Calculated properties

Cd$_{12}$S$_{10}$TeSe (space group P1) | BLYP+D3 | hole mass (harmonic mean over directions) 0.350 m_e | energy of mixing from Cd6S5Se and Cd6S5Te in the Cm structure -0.064 meV/atom
(010)-oriented TaNbAl$_{6}$ surface (space group C2/m), 7.7 Å thin film | r2SCAN meta-GGA | density of states within about 0.2 eV of the Fermi level 0.518 states/eV per atom
GaAlN2 (space group P3m1), (11-20) surface, 6.3 Å film | HSE06@PBE | ionization energy 6.8 eV
(11$\bar{2}$0)-oriented PdAu surface (space group R$\bar{3}$m), 7.2 Å thin film | CHGNet 0.3.0 (machine-learned potential) | surface energy 0.8 J/m²
Li$_{5}$CuO$_{2}$S (space group P4/mmm), neutral S antisite on the Cu site (SCu), 36-atom supercell | DFT (PBE) | net spin moment of the cell 1 μB | largest spin moment on one atom 0.314 μB
FeN (space group I-4m2), Se substituting for N, under +2.4% of biaxial strain in the (001) plane, 6.25% Se | DFT (PBEsol) | lattice constant a 3.032 Å | lattice constant c 4.158 Å | mean distance from the doped site to its 4 nearest neighbours 2.258 Å | change in volume per atom 2.770 %
GST-124 (space group R3m), substitutional Au on the Ge site (AuGe), 1/4 substitution | rev-vdW-DF2 (remark: doubtful) | lattice constant c 40.86 Å | mean distance from the doped site to its 3 nearest neighbours 2.812 Å
(11$\bar{2}$0)-oriented GeSi$_{2}$C$_{2}$Sn surface (space group P3m1), 5.3 Å thin film | DFT (PBE) | ionization energy 4.5 eV
BaTi$_{2}$As$_{2}$O (space group P4/mmm), neutral O-site vacancy (VO), 24-atom supercell | DFT (PBEsol) | mean outward shift of the defect site's first shell of neighbours 0.031 Å | largest shift of a host atom 0.065 Å
(010)-oriented InSc$_{2}$N$_{3}$ surface (space group Immm), 9.1 Å thin film | DFT (PBEsol) | ionization energy 4.1 eV
In$_{2}$SeS (space group P3m1), neutral In-site vacancy (VIn) (site 3 of 4), pure-element reservoirs, 32-atom supercell | PET-OMat-S+D3(BJ) (machine-learned potential) | formation energy 2.5 eV
LaScTe, (100)-oriented film, ≈9-Å-thick layer, indices in the ordered crystal's lattice basis | DFT (PBE) | density of states within about 0.2 eV of the Fermi level 1.147 states/eV per atom